DFT results

With PBEsol, we obtain for neutral antisite magnesium on the zirconium sublattice (next to 12 Zr) in Zr₃Mg in P4/mmm (supercell of 36 atoms) a density of states within about 0.4 eV of the Fermi energy of 1.002 states/eV per atom.

Calculations on InGa3PSb3 in Amm2 with r2SCAN yield a theoretical largest gap near E_F of 0.294 eV and a theoretical occupied-unoccupied gap of 0.294 eV.

With LDA, we obtain for tellurium-site chlorine in MoW₃Se₆Te₂ in Cm (site fraction 1/4) (remark: doubtful: it includes the strain energy of another functional's geometry) a ΔE_sub of -0.38 eV.

With HSE06, we obtain for the neutral germanium vacancy in SnLi₂GeS₄ in Cm (32-atom supercell, referenced to the pure elements) a defect formation enthalpy ΔH_f of 3.22 eV.

With r²SCAN+rVV10, we obtain for neutral antisite nickel on the tin sublattice in SnNiPtSc in F4̄3m (32-atom supercell, referenced to the pure elements) (remark: doubtful: it includes the strain energy of another functional's geometry) a defect formation enthalpy ΔH_f of 1.36 eV.

With PBEsol, we obtain for the neutral indium vacancy (site 1 of 2) in SnIn₃Pd₁₂ in P4/mmm (32-atom supercell, referenced to the pure elements) a defect formation enthalpy ΔH_f of 3.56 eV.

With PBEsol, we obtain for AlInAsSb in P3m1 a C44 of 20.77 GPa, a Poisson's ratio (Hill) of 0.293, a longitudinal wave velocity of the polycrystalline aggregate of 4.259 km/s, a S-wave velocity of the polycrystalline material of 2.306 km/s and a Θ_D (elastic) of 250.3 K.

Calculations on Mo₅W₅V₂ in C2/m with PBEsol yield a density of states within about 0.4 eV of the Fermi energy of 0.500 states/eV per atom.

Calculations on Se substituting for Mg in MgC2 in P42/mnm (1 in 16) with BLYP yield a theoretical largest gap near E_F of 1.671 eV and a theoretical occupied-unoccupied gap of 1.671 eV.

With PBEsol, we obtain for the (0001) surface plane of Al₄Cu₂Fe in R3̄m (13.2 Å thick film) a surface formation energy of 1.59 J m⁻².

With mBEEF, we obtain for a neutral Ga vacancy (next to 2 As and 2 P) in Ga4P3As in P2221 (32-atom cell, from the pure elements) (remark: doubtful: it includes the strain energy of another functional's geometry) a defect formation enthalpy ΔH_f of 4.14 eV.

With r2SCAN, we obtain for neutral antisite boron on the nickel sublattice in NiCr₂B₂ in P4/mbm (supercell of 40 atoms) an average outward movement of the atoms coordinating the defect site of -0.026 Å and a largest host-atom relaxation distance of 0.064 Å.